Simulation summary

Within PBE, GaAlSc₄N₆ (space group Pmmn) (2:2 superlattice) is found to have an average electron effective mass of 0.35 m_e.

Within BLYP, CdZnTe₂ (space group P4̄m2) is found to have an average electron effective mass of 0.07 m_e.

Within PBE+D3(BJ), AsSI (space group Pnma) is found to have an average electron effective mass of 0.24 m_e.

Al₂AsP (space group P3m1) (2:2 superlattice) was studied in r²SCAN, where its average electron effective mass equals 0.36 m_e.

Within PBEsol, Th₂N₂BrCl (space group P4mm) (1:1 superlattice) is found to have an average electron effective mass of 0.64 m_e.

Within PBE+D3(BJ), BeBrCl (space group Pban) (2:2 superlattice) is found to have an average electron effective mass of 0.48 m_e.

Nb₂ScLaO₈ (space group Cm) was studied in r²SCAN+D3(BJ)-ATM (remark: doubtful), where its average electron effective mass equals 1.52 m_e.

Within PBEsol, KTlPb2I6 (space group Amm2) (1 + 1 superlattice) is found to have an average electron effective mass of 0.37 m_e.

Sn₃HfSe₄S₄ (space group R3̄m) (2:2 superlattice) was studied in r²SCAN, where its average electron effective mass equals 0.39 m_e.

Within AM05, Ga₄P₃As (space group Amm2) is found to have an average electron effective mass of 0.10 m_e.

Sn2Ge2Se2TeS (space group Pm) (1 + 1 superlattice) was studied in r²SCAN+rVV10, where its average electron effective mass equals 0.25 m_e.

cubic perovskite RbMgF₃ was studied in PBEsol, where its average electron effective mass equals 0.46 m_e.

Within PBEsol, NbTaY₂O₈ (space group P2) (1:1 superlattice) is found to have an average electron effective mass of 2.99 m_e.

MgLiNaGeO₄ (space group C2/m) (2:2 superlattice) was studied in PBE, where its average electron effective mass equals 0.38 m_e.

MgCsBr₃ (space group P6₃/mmc) was studied in vdW-DF-cx, where its average electron effective mass equals 0.29 m_e.

Sc₂YLaO₆ (space group P3̄m1) (1:1 superlattice) was studied in LDA, where its average electron effective mass equals 0.96 m_e.